{"compound": "MnFe2Ni", "space_group": "P4/mmm", "method": "MEAM (force field)", "remark": "without LO-TO splitting", "highest phonon wavenumber at q = 0 (without LO–TO splitting) [1/cm]": 244}
{"compound": "Sc4SeTe2S3", "system": "sheet", "method": "GGA-PBE", "mean nearest-neighbour distance [Å]": 2.601, "thickness between the outermost atoms [Å]": 6.888, "lattice constant a [Å]": 3.568, "lattice constant b [Å]": 14.52, "mean nearest-neighbour (NN) distance of tellurium for a coordination number of 3 [Å]": 2.909, "mean nearest-neighbour (NN) distance of sulfur for a coordination number of 3 [Å]": 2.562}